Simulation summary

Q: What does AM05 give for NaKTe [F-43m]?
A: The heat of formation is -1.0 eV atom⁻¹.

Q: What does HSE06 give for AuPt [#59] (remark: doubtful: it includes the strain energy of another functional's geometry)?
A: The heat of formation is 0.1 eV atom⁻¹.

Task: estimate the rSCAN result for CsRbLi2Br2Cl2 [Amm2] (remark: doubtful: it includes the strain energy of another functional's geometry).
Answer: heat of formation -2.0 eV atom⁻¹

Task: estimate the PBEsol result for AlIn₂N₅Y₂ [#166].
Answer: heat of formation -0.8 eV atom⁻¹

Task: estimate the PBEsol result for Ag₂RuZr [#139].
Answer: heat of formation -0.1 eV atom⁻¹

Q: What does r2SCAN+SOC give for Ge₃Si₆Sn [#160]?
A: The heat of formation is 0.1 eV atom⁻¹.

Task: estimate the optB88-vdW result for H₂ILu [#166].
Answer: heat of formation -1.0 eV atom⁻¹

Q: What does MACE-MPA-0 (machine-learned potential) give for Ti4Cd3Hg [I4/mmm]?
A: The heat of formation is 0.0 eV atom⁻¹.

Q: What does r2SCAN give for S₂Se₂Sn₅Te [#160]?
A: The heat of formation is -0.4 eV atom⁻¹.

Q: What does LDA give for Pt₅Rh [#189] (remark: doubtful: it includes the strain energy of another functional's geometry)?
A: The heat of formation is 0.1 eV atom⁻¹.

Q: What does RPA@r2SCAN give for HfPbS₃Te [#156]?
A: The heat of formation is -0.9 eV atom⁻¹.

Q: What does LDA give for HfMg₆O₈ [#225] (remark: doubtful: it includes the strain energy of another functional's geometry)?
A: The heat of formation is -3.1 eV atom⁻¹.

Task: estimate the r2SCAN result for BaBiBrCd [#166].
Answer: heat of formation -1.3 eV atom⁻¹

Task: estimate the SevenNet-l3i5 (machine-learned potential) result for As₂HfMg [#166].
Answer: heat of formation -0.8 eV atom⁻¹

Task: estimate the r2SCAN+rVV10 result for WMoSn [I4/mmm].
Answer: heat of formation 0.0 eV atom⁻¹

Task: estimate the mBEEF result for Al₂InO₆Y [#148].
Answer: heat of formation -2.9 eV atom⁻¹

Task: estimate the PET-MAD-S 1.6 (machine-learned potential) result for AgAl₂Cu [#67].
Answer: heat of formation 0.0 eV atom⁻¹

Q: What does RPA@r2SCAN give for PdS₂Ti [#187] (remark: doubtful: it includes the strain energy of another functional's geometry)?
A: The heat of formation is -1.0 eV atom⁻¹.

Task: estimate the PET-OMAD-S (machine-learned potential) result for Ga2Al2AsP2Sb [Cmm2].
Answer: heat of formation -0.3 eV atom⁻¹

Q: What does r2SCAN give for CuGaNi₃Zr [#160]?
A: The heat of formation is -0.4 eV atom⁻¹.

Task: estimate the HSE06 result for Al₃Ge₃Nb₂Ni₄ [#139].
Answer: heat of formation -0.4 eV atom⁻¹

Task: estimate the optB88-vdW result for CaI₃K [#63] (remark: doubtful: it includes the strain energy of another functional's geometry).
Answer: heat of formation -2.0 eV atom⁻¹

Q: What does r2SCAN+rVV10 give for YTeH [C2/m]?
A: The heat of formation is -0.6 eV atom⁻¹.

Q: What does LDA give for N₃Ti₂Zr [#139]?
A: The heat of formation is -2.1 eV atom⁻¹.